orthorhombic BiGaSr (Pnma, orthorhombic), (110) slab, 8.4 Å thick layer | rev-vdW-DF2 | electronic density of states near the Fermi level (within about 0.2 eV) 0.233 states/eV per atom
rhombohedral B4GaP5 (R3m, rhombohedral), neutral hydrogen at an interstitial site, 30-atom simulation cell | r2SCAN-L | electronic density of states near the Fermi level (within about 0.4 eV) 0.086 states/eV per atom